Computed values

A neutral Cd vacancy in MgCdS2 [P-4m2] (32-atom cell) was studied in r2SCAN+rVV10, where its net spin moment of the cell equals 2 μB and its largest spin moment on one atom equals 0.248 μB. A Ta atom occupying a Mo lattice site (site 1 of 2) in SrMoN<sub>3</sub> [P1, #1] (1 in 6) was studied in r2SCAN, where its net spin moment of the cell equals 1 μB and its largest spin moment on one atom equals 0.216 μB. Within r2SCAN, a Co atom occupying a Cu lattice site in stannite-type CZGSe (1 in 8) (remark: doubtful: the moment doesn't fit the electron count, so bands are partly filled on this k-mesh) is found to have a net spin moment of the cell of 2.37 μB and a largest spin moment on one atom of 2.203 μB. Within MS0, a Pt atom occupying a Hg lattice site in zinc blende mercuric selenide (1 in 16) (remark: doubtful: the moment doesn't fit the electron count, so bands are partly filled on this k-mesh) is found to have a net spin moment of the cell of 0.942 μB and a largest spin moment on one atom of 0.330 μB.